Computed values

## [Pb(C$_{6}$H$_{5}$O$_{7}$)(H$_{2}$O)$_{2}$]− in water, roughly square pyramidal, singlet, ligand bound by 1 alcohol OH and 2 carboxyl O, protonated at coordinated alcohol O; ligand, in any protonation state: citrate
B3LYP-D4/C-PCM with no outer waters results
smallest bond length r(Pb–O) to a ligand carboxyl group: 2.364 angstrom
longest Pb–O(carboxyl) bond length: 2.458 angstrom
bond length from Pb to the ligand's alcohol OH: 2.470 Å
shortest Pb–O(water) distance: 2.686 angstrom
length of the longest lead–water bond: 2.770 angstrom